Simulation summary

Q: What does DFT-r2SCAN give for S substituting for As (site 5 of 6) in In7As6Sb (P1) (1 in 12)?
A: The cell length a is 4.387 Å, the length of lattice vector b is 9.751 Å, the c is 10.71 Å, the avg. dopant–NN distance (4 neighbors) is 2.677 Å and the atomic volume change ΔΩ/Ω0 is 0.378 %.

Q: What does DFT-r2SCAN give for a neutral antimony vacancy defect in cubic Co1 Mn2 Sb1 (F-43m) (32-atom host supercell) (remark: doubtful: the run may have ended in a false, metastable or unconverged electronic or spin state)?
A: The density of states N(E) averaged over approximately EF ± 0.4 eV is 0.532 states/eV per atom, the spin polarisation in the vicinity of the Fermi level is -25.11 %, the total magnetic moment per cell is 69.14 Bohr magnetons and the maximum local spin moment is 3.956 Bohr magnetons.

Q: What does DFT-r2SCAN give for rhombohedral Sb1 Sc2 Te1 (R-3m)?
A: The density of states N(E) averaged over approximately EF ± 0.4 eV is 0.535 states/eV per atom.

Q: What does r2SCAN+rVV10 give for neutral titanium on the copper site in tetragonal Al2 Cu1 Ir2 Ni1 Ti2 (P-4m2) (supercell size: 32 atoms, reference: pure elements)?
A: The E_f is -0.34 eV.

Task: estimate the DD-PBE0 result for TiAl2Cl8 (C2/c) (remark: doubtful).
Answer: calculated largest eigenvalue gap in the neighborhood of the Fermi level 4.232 eV

Q: What does DFT-r2SCAN give for a neutral lanthanum vacancy defect in tetragonal Al1 Fe1 La2 O6 (I4/m) (supercell size: 40 atoms, reference: pure elements) (remark: not the ground state)?
A: The E_f is 10.69 eV.

Q: What does rSCAN give for cubic Hg3 Ta1 (Pm-3m)?
A: The density of states N(E) averaged over approximately EF ± 0.4 eV is 0.405 states/eV per atom.

Q: What does sX-LDA give for the (010) surface of KSnH (P21/m) (9.2 Å film)?
A: The ionization potential (IP) is 3.25 eV.